## C11H16Cl2N2O2Zn (P-1)
HSE06 results
computed minimum vertical gap between the valence and conduction bands: 3.52 eV
computed band gap including spin-orbit coupling: 3.50 eV

## Ca2CoIrO6 (P21/c)
r²SCAN+U results
ratio of bulk modulus to shear modulus: 2.31
longitudinal sound velocity: 6.21 km/s
shear sound velocity: 3.25 km/s
average speed of sound: 3.64 km/s
θD: 480 K
glass limit of κ_lat: 1.4 W/(m·K)

## Y2Au2Al3 (C2/m)
r2SCAN results
C44: 72.8 GPa
C55: 46.8 GPa
C66: 63.9 GPa
C15: 1.1 GPa
C25: -4.6 GPa
C35: 2.5 GPa

## TaCoTe2 (P3m1)
r²SCAN+rVV10 results
electron band mass: 0.93 mₑ

## Zn8CuNi2 (C2/m)
r2SCAN results
interband ε2 at 3 eV: 13
interband ε2 at 5 eV: 6.3

## In4Mg5 (I4/mmm)
r2SCAN results
5s orbital population per In atom (occupied states): 1.5
normalized first moment of the occupied In 5s projected density of states about EF: -5.27 eV
5p orbital population per In atom (occupied states): 2.7
normalized first moment of the occupied In 5p projected density of states about EF: -3.05 eV

## Ga2Zn3Ag3 (C2/m)
r2SCAN results
reflectivity for light of wavelength 450 nm: 77 %
reflectivity for light of wavelength 550 nm: 75 %
reflectivity for light of wavelength 633 nm: 75 %
reflectivity for light of wavelength 650 nm: 76 %

## Sn4Ni (Ccce)
r2SCAN results
orbital-resolved DOS at EF for Ni 3d (eV⁻¹ per Ni atom): 0.48
orbital-resolved DOS at EF for Sn 5s (eV⁻¹ per Sn atom): 0.093
orbital-resolved DOS at EF for Sn 5p (eV⁻¹ per Sn atom): 0.32

## EuI3O9 (P21/c)
r2SCAN results
electron effective mass along b: 25 mₑ

## CdK3F7 (Cm)
r2SCAN results
energy offset ΔE to the next same-spin valence band: 0.36 eV

## Pu3NpCs3Te8 (R-3m)
r²SCAN+rVV10 results
computed bandgap energy: 0.32 eV

## potassium lead copper hexanitrite (Fmmm)
HSE06 results
largest absolute integrated magnetization in any Cu atomic sphere: 0.66 μ_B

## TlMnSnCl5 (C2/c)
r²SCAN+U+rVV10 results
electron band mass: 1.20 mₑ

## Zr6C5 (C2/c)
r2SCAN results
mean Bader basin volume V_Bader of Zr: 13.7 Å^3
mean Bader basin volume V_Bader of C: 15.1 Å^3

## Ca3NiSn3 (C2/m)
r2SCAN results
orbital-resolved DOS at EF for Ca 3d (eV⁻¹ per Ca atom): 0.24
orbital-resolved DOS at EF for Ni 3d (eV⁻¹ per Ni atom): 0.58
orbital-resolved DOS at EF for Sn 5s (eV⁻¹ per Sn atom): 0.019
orbital-resolved DOS at EF for Sn 5p (eV⁻¹ per Sn atom): 0.33

## Cu4Zr3Ge6 (I4/mmm)
r2SCAN results
average volume per atom: 16.0 A^3/atom

## Al8Mn4Y (I4/mmm)
r2SCAN results
modulus of rigidity (G): 83.0 GPa
Young's modulus of elasticity: 193 GPa
Poisson coefficient: 0.16
ρ_calc: 4.33 g/cm^3
bulk modulus −V(∂P/∂V): 95.7 GPa
universal elastic anisotropy (AU): 0.10

## hcp Mg (P63/mmc)
r2SCAN results
free-carrier plasma frequency: 7.24 eV
root-mean-square Fermi velocity: 10.9 ×10⁵ m/s
ρλ: 10.7 ×10⁻¹⁶ Ω m²
ωp,min: 6.93 eV
maximum plasma frequency: 7.84 eV
best-axis ρλ: 9.53 ×10⁻¹⁶ Ω m²

## BiZn2SbO6 (R3)
r2SCAN results
average volume per atom: 13.2 A^3/atom

## CuPd4Sb2 (P4/mmm)
r2SCAN results
energy width ΔE of the hyperbolic window: 0.00 eV
mean interband ε″ (800–2500 nm): 14

## Zn2Pt2Sr (I4/mmm)
r2SCAN results
ρλ product along the least favorable axis: 68.0 ×10⁻¹⁶ Ω m²

## Mo2Rb3Br9 (P63/mmc)
r²SCAN+U+rVV10 shifted to the HSE06 gap results
RI at 589 nm (polarization ⊥ c): 2.00
refractive index for 589 nm light polarised parallel to the c-axis: 2.02

## rubidium beryllium phosphate (Pna21)
r2SCAN results
unsigned quadrupole coupling constant (QCC) of Be: 0.106 MHz
Be NQR frequency ν_NQR (highest line): 0.058 MHz
P-site Vzz: 0.52 ×10²¹ V/m²
P quadrupolar asymmetry parameter ηQ: 0.29

## KUB2O6 (R-3)
r²SCAN+U results
NN B–O separation: 1.37 angstrom
NN U–O separation: 2.15 angstrom
NN K–O separation: 2.82 angstrom

## C6H18Cl2N18NiO4 (P3)
r²SCAN+rVV10 shifted to the HSE06 gap results
direct optical absorption onset E_onset at 1 μm⁻¹: 5.48 eV
computed optical absorption onset relative to Eg: 0.03 eV
direct optical absorption onset E_onset at 10 μm⁻¹: 6.60 eV
direct absorption coefficient at 589 nm: 0.00 per μm
theoretical maximum power conversion efficiency of a 0.5 μm thick solar cell from direct absorption: 0.0 %

## Cu6MnGe2 (C2/m)
r2SCAN results
NN Cu–Ge separation: 2.37 angstrom
dNN(Cu–Cu): 2.51 angstrom
NN Mn–Cu separation: 2.57 angstrom

## MoCa2O5 (C2)
r2SCAN results
r2SCAN band gap without spin-orbit coupling: 3.32 eV

## CuPtHf (Cmcm)
r2SCAN results
orbital-resolved DOS at EF for Hf 5d (eV⁻¹ per Hf atom): 0.50
orbital-resolved DOS at EF for Pt 5d (eV⁻¹ per Pt atom): 0.13
orbital-resolved DOS at EF for Cu 3d (eV⁻¹ per Cu atom): 0.091

## PbAu2Ca2 (P4/mbm)
r2SCAN results
DOS(EF) (with SOC): 0.41 per eV per atom

## GaNi6Ge (P4/mmm)
r2SCAN results
C_abs/V of a small sphere in water (400–700 nm): 17 μm²/μm³
C_abs/V of a small sphere in water (700–1350 nm): 2.5 μm²/μm³

## RhK2Cl2F4 (I4/mmm)
r2SCAN results
magnetic moment per atom: 0.11 μ_B/atom

## U2Cs2O5F2 (C2/m)
r²SCAN+U results
magnetic moment per atom: 0.00 μ_B/atom